DFT results

optB88-vdW run on Y5Co2Si [Fmmm, No. 69], La_Y defect (5-fold site), 1 out of 20 (remark: doubtful: it includes the strain energy of another functional's geometry) finished: substitution energy E_sub = 0.35 eV
rev-vdW-DF2 run on HfSn3S2Se6 [Pm], I substituting for S (next to 1 Hf and 2 Sn), 1 in 4 (remark: doubtful: it includes the strain energy of another functional's geometry) finished: substitution energy E_sub = -0.35 eV
SCAN+rVV10 run on D022 TaPd3 [I4/mmm, No. 139], Sn_Pd defect (site 2 of 2), 1 out of 27 (remark: doubtful: it includes the strain energy of another functional's geometry) finished: substitution energy E_sub = 1.23 eV
DFT-PBEsol run on Ir2Co2PtAl5 [P-1, No. 2], Pb_Al defect (next to 6 Al, 3 Co, 4 Ir and 1 Pt), 1 out of 15 finished: substitution energy E_sub = 3.88 eV
DFT-HSE06 run on Cu2CdSnSSe3 [Cm, No. 8], As_Se defect (site 2 of 2), 1 out of 12 (remark: doubtful: it includes the strain energy of another functional's geometry) finished: substitution energy E_sub = 1.68 eV
r2SCAN+rVV10 run on Cs3Ag2Cl3Br2 [Fmmm, No. 69], Se_Cl defect (next to 6 Cs), 1 out of 9 finished: substitution energy E_sub = 3.22 eV
DFT-PBEsol run on MnNiZn6 [P4/mmm, No. 123], Cu_Ni defect, 1 out of 4 finished: substitution energy E_sub = 0.54 eV
DFT-HSE06 run on ScAl2Si [P4/mmm, No. 123], Ge_Al defect, 1 out of 16 finished: substitution energy E_sub = 0.20 eV
DFT-r2SCAN run on Ca2Ga2O5 [Ima2], C substituting for O (4-fold site), 1 in 20 finished: substitution energy E_sub = 7.99 eV
DFT (LDA) run on Pd5Au4Ag2 [P-1, No. 2], Pt_Ag defect, 1 out of 6 (remark: doubtful: it includes the strain energy of another functional's geometry) finished: substitution energy E_sub = 0.36 eV
DFT-PBEsol run on VNi3Se4 [P-43m, No. 215], Cr_Ni defect, 1 out of 12 finished: substitution energy E_sub = 0.38 eV
DFT-r2SCAN run on A15 Cr3Ir, Ru_Cr defect, 1 out of 24 finished: substitution energy E_sub = -0.06 eV